Simulation summary

When a neutral S monovacancy (VS) (site 1 of 3) in Cd5ZnS3Se3 (space group P3m1) (48-atom cell) is calculated with r2SCAN, the mean radial shift ⟨Δr⟩ of the defect's first neighbours (negative if inward) is -0.228 Å and the maximum host-atom displacement is 0.808 Å.
We ran r2SCAN on a neutral In vacancy (next to 2 As and 2 P) in In6PAs4Sb (space group Pm) (24-atom cell) and found that its mean radial shift ⟨Δr⟩ of the defect's first neighbours (negative if inward) is -0.142 Å and its maximum host-atom displacement is 0.265 Å.
When a neutral vanadium monovacancy (v_V) in βII-Li3VO4 (32-atom cell) is calculated with PBEsol, the mean radial shift ⟨Δr⟩ of the defect's first neighbours (negative if inward) is -0.431 Å and the maximum host-atom displacement is 1.598 Å.
We ran PBEsol on a neutral Al monovacancy (VAl) in ScGa2AlO6 (space group R3) (40-atom cell) and found that its mean radial shift ⟨Δr⟩ of the defect's first neighbours (negative if inward) is 0.226 Å and its maximum host-atom displacement is 0.351 Å.